Compound, Space group, System, Functional, Remark, Result
Ta7Nb9, Pm-3m, "neutral v_Nb (next to 1 Nb and 7 Ta), 32-atom cell, Nb-rich", HSE06, doubtful: it includes the strain energy of another functional's geometry, energy of formation 3.12 eV
Ni3AgAl4, P4/mmm, "Co substituting for Ni (site 1 of 2), 1 in 12", PBEsol, -, density of states N(E) averaged over approximately E_F ± 0.4 eV 0.394 states/eV per atom
Rb3KH4, Pm-3m, "neutral v_K, 32-atom cell", DD-r2SCANH, doubtful, total magnetic moment per cell 1 μ_B
GeSi3C3Sn, P3m1, "neutral H_i, 48-atom cell", OFR2, "doubtful: the cells may differ in a second way, such as a distortion that only some of them made, so their differences needn't come from the stated change", density of states N(E) averaged over approximately E_F ± 0.4 eV 0.118 states/eV per atom